First-principles data

Compound	Space group	System	Functional	Remark	Result
amorphous indium gallium zinc oxide with an atomic ratio of In:Ga:Zn = 2:3:1	-	O atom (bonded to 2 Ga and 1 Zn; to 3 Ga without the defect; 2.80 Å from the defect) at an O vacancy (charge 0; the missing O was bonded to 1 In, 1 Ga and 1 Zn; nearest metals In at 1.8 Å, Ga at 2.0 Å, Zn at 2.2 Å, In at 3.3 Å and In at 3.5 Å)	LAK on r²SCAN geometries	such values missed their lab check; a learned potential made the glass; includes a lasting rearrangement of the glass	nuclear quadrupole coupling constant C_Q of ¹⁷O 6.19 MHz
nitrogen interstitial close to the amorphous HfO2/amorphous InGaZn4O7 interface	-	0.6 Å into the amorphous HfO2 from interface 2, bonded to 3 O at charge +5, bonded to 1 Hf + 1 In + 1 O + 1 Zn at charge -1, Fermi level at the VBM of amorphous InGaZn4O7, against N2 molecules	HISS	one site in one model; includes a wider rearrangement of the stack; not converged with the cell's size; its depth differs with its charge; not checked against measurements	E_form(q = +5) -8.05 eV; E_form(q = +4) -6.62 eV; E_form(q = +3) -4.68 eV
RhCl(CO)2* dissociation into RhCl(CO)* and CO* on Rh(211) with 7.5 preadsorbed NH per nm²	-	1.07 nm² of surface per periodic cell	harmonic transition-state theory on optB88-vdW//rev-vdW-DF2	the same calculation in rev-vdW-DF2 missed its lab check on clean surfaces' barriers; the layer rearranges into a higher form than its reference, and a lower one may exist; may be too fast, as any rise to the separated fragments isn't counted	log10 of the reactive sticking coefficient at 300 °C, neglecting site blocking by the layer 0.0
HCOOH(ads) → COOH(ads) + H(ads) on Ru(0001) at a Cl precoverage of 5.9 nm⁻²	-	1.02 nm² of surface per periodic cell	harmonic transition-state theory on optB88-vdW//rev-vdW-DF2	the same calculation in rev-vdW-DF2 missed its lab check on clean surfaces' barriers	log10 k_fwd (s⁻¹) at 200 °C 4.5; log10 k_fwd (s⁻¹) at 300 °C 5.8; log10 k_fwd (s⁻¹) at 400 °C 6.8; log10 of the reverse rate coefficient in s⁻¹ per surface site at 300 °C, for unit coverages of the reacting species 3.9
amorphous indium gallium zinc oxide with an atomic ratio of In:Ga:Zn = 2:1:2	-	no defects	HSE06 ΔSCF on r²SCAN geometries	such values missed their lab check; a learned potential made the glass	Δ⟨BE(O 1s) − BE(In 3d)⟩ vs crystalline In2O3, max over 7 quenched samples 0.12 eV; 1σ variation of the shift in mean ΔBE(O 1s − In 3d) across 7 quenched models 0.06 eV; sample-minus-crystalline ZnO shift in the mean O 1s − Zn 2p binding-energy difference, averaged over 7 quenched samples -0.36 eV; Δ⟨BE(O 1s) − BE(Zn 2p)⟩ vs crystalline ZnO, min over 7 quenched samples -0.46 eV; Δ⟨BE(O 1s) − BE(Zn 2p)⟩ vs crystalline ZnO, max over 7 quenched samples -0.28 eV; 1σ variation of the shift in mean ΔBE(O 1s − Zn 2p) across 7 quenched models 0.06 eV
reaction IrCl* → Ir* + Cl* on Al/Ir-terminated IrAl(110) precovered with 3.9 I per nm²	-	1.02 nm² of surface per periodic cell	harmonic transition-state theory on RPBE//rev-vdW-DF2	-	log10 k_fwd (s⁻¹) at 200 °C 7.1; log10 k_fwd (s⁻¹) at 300 °C 8.1; log10 k_fwd (s⁻¹) at 400 °C 8.8; log10 of the reverse rate coefficient in s⁻¹ per surface site at 300 °C, for unit coverages of the reacting species 10.3
an O vacancy with added 2 H near the interface of SiO2 on Si(001) (model 3)	-	0.3 Å into the Si from interface 1	HSE06	one site in one model; not checked against measurements	energy released on binding 2 free H atoms at constant charge 0 4.95 eV; binding energy relative to 2 free H atoms (positive if bound), Fermi level at the VBM of Si 4.95 eV; binding energy relative to 2 free H atoms (positive if bound), Fermi level at mid-gap of Si 4.95 eV; energy to remove 2 H atoms to the free-atom limit, Fermi level at the bottom of the Si conduction band 4.95 eV
hydrolytic cleavage of the germanium–silicon bond of the SiGe model compound GeH(OH)2-SiH3 by H3O⁺ in aqueous acid	-	dissociative mechanism, 3 additional explicit waters, etchant concentration 1 mol/L	ωB97M-V/C-PCM//B3LYP-D4	this method missed its lab check; probably too high, as the hydronium must stay beside the bond	complexation free energy at 25 °C (reactant complex minus separated reactants) 31.3 kJ/mol; ΔG(TS1) relative to the separated reactants, Ge-Si bond breaking with H transfer, 25 °C 211.0 kJ/mol; Gibbs free energy of the intermediate (bond cleaved, nothing in its place) relative to the separated reactants at 25 °C 145.5 kJ/mol; free energy of the product complex with respect to the isolated reactants at 25 °C 15.5 kJ/mol
Ga-Zn-O in the amorphous phase (Ga:Zn at. ratio 1:2)	-	O atom (bonded to 2 Ga and 2 Zn; 3.40 Å from the defect) at an O vacancy holding two H (charge +2; as one H on metal and a hydroxyl; the missing O was bonded to 2 Ga and 1 Zn; nearest metals Ga at 1.9 Å, Ga at 1.9 Å, Ga at 2.9 Å, Zn at 3.0 Å and Zn at 3.3 Å)	LAK on r²SCAN geometries	such values missed their lab check; a learned potential made the glass	nuclear quadrupole coupling constant C_Q of ¹⁷O -2.21 MHz
bilayer of PtSSe (Se-Pt-S from the bottom) on GaS midway between AbbA BaC and AbbA CbA stacking	-	stacking written from the bottom layer up, anion sites capitalized, lattice mismatch fully accommodated by strain	LDA	not checked against measurements	energy with respect to the AbbA BaC stacking configuration 16.06 meV per unit cell; d_int (distance between the layers' facing atomic planes) 3.149 Å; potential step (top vacuum minus bottom vacuum) -786.1 mV
cubic ordered Mg0.75Cd0.25Te	P-43m	H-for-Te substitution, ordered alloy	DD-RSH-CAM	-	r_min(H–Mg), charge state q = +1 1.91 Å; H dopant offset from the lattice site at q = +1 1.04 Å; r_min(H–Mg), charge state q = -1 1.85 Å; H dopant offset from the lattice site at q = -1 1.59 Å
In-Zn-O in the amorphous phase (In:Zn at. ratio 5:1)	-	Zn atom (bonded to 5 O; 3.54 Å from the defect) at an O vacancy holding one H (charge -1; as H on metal; the missing O was bonded to 3 In; nearest metals In at 1.9 Å, In at 2.0 Å, In at 3.4 Å, In at 3.5 Å and Zn at 3.5 Å)	LAK on r²SCAN geometries	such values missed their lab check; a learned potential made the glass; it may ionize in a larger cell; metals trap two of the electrons, and in HSE06 such forms are almost never as stable as charge +1	⁶⁷Zn quadrupolar coupling constant C_Q -25.0 MHz
reaction of the NH2O⁻ anion with Si(OSiH3)3–OH (model compound for SiO2) that cleaves the Si–O linkage in water	-	with 3 extra explicit water molecules and 1 M etchant, via an associative route	ωB97M-V/SMD//B3LYP-D4	this method missed its lab check	complexation free energy at 25 °C (reactant complex minus separated reactants) -30.9 kJ/mol; first transition-state free energy with respect to infinitely separated reactants (silicon–oxygen bond formation and hydrogen transfer, 25 °C) 11.8 kJ/mol; G(adduct intermediate) − G(separated reactants) at 25 °C -12.4 kJ/mol; ΔG_TS2 relative to the free reactants (Si-O breaking, T = 25 °C) 52.4 kJ/mol; free energy of the product complex with respect to the isolated reactants at 25 °C 35.6 kJ/mol
gaseous Sn(OEt)4	-	name: tetraethoxotin	ωB97M-V//ωB97X-D3(BJ)	-	O 2p contribution to the hole orbital after ionisation without geometry relaxation 74 %; H 1s contribution to the hole orbital after ionisation without geometry relaxation 12 %; C 2p contribution to the hole orbital after ionisation without geometry relaxation 11 %; RMS radius of the orbital vacated by vertical ionization 1.9 Å
reactant complex of the gas-phase abstraction TaH3Cp2 + NH2 → TaH2Cp2 + NH3	-	multiplicity = 2	PW6B95-D3(BJ)//ωB97X-D3(BJ)	not checked against measurements; strong spin-orbit coupling is left out	relative enthalpy ΔH at 298 K (isolated reactants taken as zero) -16.0 kJ/mol
interstitial Mo in amorphous TeO2	-	charge q = 0, average of all cells	r²SCAN	a learned potential made the glass	Bader atomic charge of Mo at the migration starting point 2.81 e; initial-state total magnetic moment for migration 0.0 μB; dNN(Mo) in the initial state of migration 1.75 Å; strain energy of the glass in the initial state of migration 14.72 eV
H interstitial near the amorphous HfO2/monolayer WS2 interface	-	at a depth of 0.4 Å inside the single-layer WS2 measured from interface 2, with 1 O bond(s) in the +1 charge state and 1 Hf bond(s) in the -1 charge state	HSE06+D3(BJ)	one site in one model; one charge is only metastable; this method missed its lab check; includes rebonding	Franck–Condon level for the 0 → +1 charge change, measured up from the VBM of monolayer WS2 0.65 eV; reorganization energy in the final charge state, q = 0 → +1 3.53 eV; mass-weighted distortion ΔQ (+1/0) 8.1 amu^½ Å
In-Ga-O in the amorphous phase (In:Ga at. ratio 1:5)	-	Ga atom (bonded to 5 O; 3.54 Å from the defect) at an O vacancy holding one H (charge -1; as H on metal; the missing O was bonded to 3 Ga; nearest metals Ga at 1.4 Å, Ga at 1.9 Å, Ga at 2.0 Å, Ga at 3.2 Å and Ga at 3.5 Å)	LAK on r²SCAN geometries	such values missed their lab check; a learned potential made the glass; metals trap two of the electrons, and in HSE06 such forms are almost never as stable as charge +1	quadrupole interaction constant C_Q of the ⁷¹Ga nucleus 23.1 MHz
pristine Ge(100) in the p(2×2) buckled-dimer reconstruction after an uptake of 1.6 Br atoms nm⁻²	-	recoil ejection of GeBr from the surface, center-of-mass impulse on GeBr along the outward normal, with its Ge atom 2.18 Å below the highest atom and 3 Ge-Ge bonds to the substrate, cell area 1.28 nm², T = 0 K	r²SCAN	this method missed its lab check on differences between elements' cohesive energies	unrelaxed binding energy of GeBr (cost of removal as a neutral unit, all atoms fixed) 4.62 eV
(101)-oriented alpha-cristobalite SiO2 with 4.9 Q3 Si-OH surface sites per nm²	-	band of the umbrella of CH3 bonded to Al (4 modes per cell) at the reacting site after the step O-SiMe3* + Al2Me6 → O-Al2Me5* + SiMe4 (earlier: SiMe3(NMe2) binds at O-H and loses NMe2 as HNMe2), cell covering 1.6 square nanometres	rev-vdW-DF2	such values missed their lab check in r2SCAN+rVV10; the product may have lower forms	intensity-weighted mean harmonic frequency 1173 cm^-1
bare Al(111) surface	-	band of the symmetric Al-N stretch of N bonded to two Al and two C (mixed with the motion of the slab's own bonds; one mode per cell) at the reacting site after the step SiMe3* → SiMe2* + Me* (earlier: SiMe3(NMe2) dissociates at its bond to NMe2), cell covering 1.1 square nanometres	rev-vdW-DF2	such values missed their lab check in r2SCAN+rVV10; the product may have lower forms	harmonic frequency ω 333 cm^-1
interstitial Sn in organosilicate glass (SiCOH), CH3/Si = 1/3	-	charge q = 0, average of all cells	r²SCAN	the glass is a bond-switching model	q_Bader(Sn) at the migration saddle 0.43 e; transition-state total magnetic moment for migration 0.0 μB; nearest-neighbour distance of Sn at the migration saddle point 1.85 Å; saddle-point strain energy of the amorphous network during migration 1.76 eV
S-doped 4H-SiC (P6₃mc, 3.0×10²¹ cm⁻³, 6.25% of Si sites substituted)	-	dopants: neutral and periodic, site: quasi-cubic, neighbors: 4 C, lattice: undoped r2SCAN, site symmetry: m, SOC: off	HSE06 on r²SCAN geometries	not checked against measurements	EV(doped) − EV(undoped) with the host cores aligned 0.016 eV; fraction of spectral weight preserved at the valence band edge 84 %; S contribution to the valence band maximum 3.9 %; change in CBM energy due to doping, with the host atom cores as reference -0.034 eV; CBM spectral weight 89 %; S share of the CB edge 9.1 %
diamond cubic Si	Fd-3m	Bi on Si's site next to Se on Si's site, charge 0, spin 1/2, about C3v symmetry, nucleus: Bi with 3 Si at 2.62 to 2.63 Å and 1 Se at 3.16 Å, part of the defect, 3.86 Å from the atom with the most spin	PBEsol on HSE06 geometries	probably depends on the cell's size	net spin within the atom's Voronoi cell 0.007 electrons
pristine Cu(110)	-	ordered monolayer of the carboxylic acid C7H6O2 (R-COOH → RCOO* + ½ H2, R = phenyl), areal density 4.46 nm⁻², 2-molecule supercell	rev-vdW-DF2	this kind of calculation missed its lab check; such changes were mostly too negative; a thicker slab binds a little more weakly	work function change upon coating -0.52 eV
amorphous indium gallium zinc oxide with an atomic ratio of In:Ga:Zn = 3:2:1	-	In atom (bonded to 5 O; to 6 O without the defect; 3.60 Å from the defect) at interstitial H (charge -1; as a hydroxyl; nearest metals Ga at 2.4 Å, Ga at 2.5 Å, In at 2.6 Å, In at 2.9 Å and Ga at 3.3 Å)	LAK on r²SCAN geometries	such values missed their lab check, which had only other elements; a learned potential made the glass; metals trap two of the electrons, and in HSE06 such forms are almost never as stable as charge +1	¹¹⁵In nuclear quadrupole coupling constant (C_Q) -162 MHz
reaction Mo(CH2CHCH2)Cp(CO)2* → Mo(CH2CHCH2)(CO)2* + (Cp)* on Mo(110) precovered with 9.1 NH per nm²	-	1.75 nm² of surface per periodic cell	RPBE//rev-vdW-DF2	the layer has a lower arrangement that the search missed; the layer rearranges into a higher form than its reference, and a lower one may exist; a lower path may have been missed; DFT didn't follow the whole path; the reactant is unbound in this method, so this means little	Ea from the adsorbed reactant 2.58 eV
cubic CoSi (cobalt monosilicide)	P213	B20 structure, (001)[100] slip system sheared, remaining stresses relaxed	r²SCAN	-	shear force per unit deformed area at 18.6% shear strain 18.8 GPa; shear force per unit deformed area at 19.2% shear strain 18.7 GPa; shear force per unit deformed area at 20.1% shear strain 18.5 GPa; shear force per unit deformed area at 21% shear strain 17.4 GPa
InGaZnO4 (space group R3m) with 4% Hf substitution on the Zn sublattice (4.9×10²⁰ cm⁻³)	-	Ga and Zn on separate crystal planes, periodically arranged neutral dopants, cell fixed to the undoped r2SCAN one, spin-orbit interaction omitted	LAK on r²SCAN geometries	not checked against measurements	EF relative to the CB edge (undoped host, equal number of excess electrons, jellium countercharge) 1.109 eV
monoclinic zirconium oxide	-	Pt-for-Zr substitution, total spin moment of 1 μB in the -3 charge state and 0 μB in the -4 charge state, with a metastable structure in the -3 charge state	r²SCAN	it has rearranged away from the named sites; one charge is never the lowest (negative U); such barriers missed their lab check, and real ones can be far lower	height of the crossing point above the initial-state minimum in the configuration coordinate diagram, electron capture at q = -3 0.00 eV; Marcus barrier height for electron trapping at the defect with charge -3 0.00 eV
Ga-Zn-O in the amorphous phase (Ga:Zn at. ratio 2:1)	-	O atom (bonded to 2 Ga and 1 Zn; 3.54 Å from the defect) at interstitial H (charge -1; as H on metal; nearest metals Ga at 1.6 Å, Ga at 3.3 Å, Ga at 3.4 Å, Ga at 3.5 Å and Ga at 3.5 Å)	HSE06 on r²SCAN geometries	such values missed their lab check; a learned potential made the glass; usually not the lowest form at this charge	nuclear quadrupole coupling constant C_Q of ¹⁷O 4.78 MHz
product complex of the gas-phase protolysis Ti(N(CH3)2)3Cp + HI → Ti(N(CH3)2)3I + CpH	-	multiplicity: singlet	ωB97X-D3(BJ)	-	r_H–C (bond formed during the reaction) 1.11 Å; H-C MBO (bond formed on reaction) 0.91